Computed values

RbTl2InBr4 (P2/m), neutral Tl vacancy (site 2 of 2), 32-atom cell; r2SCAN; calculated widest band gap in the vicinity of the Fermi level: 2.078 eV; calculated ε(lowest unoccupied) − ε(highest occupied): 0.000 eV
In3PAsSb (Pmm2), neutral As-on-P antisite (site 2 of 2), 24-atom cell; HSE06; calculated widest band gap in the vicinity of the Fermi level: 0.320 eV; calculated ε(lowest unoccupied) − ε(highest occupied): 0.320 eV
ordered In0.1Al0.9Sb (P1); HSE06; calculated widest band gap in the vicinity of the Fermi level: 1.682 eV; calculated ε(lowest unoccupied) − ε(highest occupied): 1.682 eV
ordered Hg0.25Zn0.75S0.625Se0.375 (R3m); r2SCAN+rVV10; calculated widest band gap in the vicinity of the Fermi level: 0.207 eV; calculated ε(lowest unoccupied) − ε(highest occupied): 0.207 eV